Simulation summary

* In₆AuCuPd₈ [I4/mmm]: SevenNet-l3i5 (machine-learned potential) formation energy from the elements -0.45 eV/atom
* Cd2TeSO8 [P-4m2]: DFT (r2SCAN) formation energy from the elements -1.14 eV/atom
* C₁₆H₄Cl₄N₄ [P1̄]: r2SCAN+D3(BJ) formation energy from the elements 0.07 eV/atom
* GaInTeS [R3m], Cm site ordering, fraction of unlike pairs = 100%: r2SCAN+D3(BJ) formation energy from the elements -0.55 eV/atom
* InGaCdO4 [R3m]: MACE-MPA-0 (machine-learned potential) formation energy from the elements -1.66 eV/atom
* Ga₄Al₂As₃Bi₃ [P3m1]: PET-OMAD-S (machine-learned potential) formation energy from the elements -0.07 eV/atom
* Mg5NiIn [P4/mmm]: DFT (LDA) (remark: doubtful: it includes the strain energy of another functional's geometry) formation energy from the elements -0.10 eV/atom
* MnZn3S2Te2 [R-3m]: DFT (r2SCAN) formation energy from the elements -0.49 eV/atom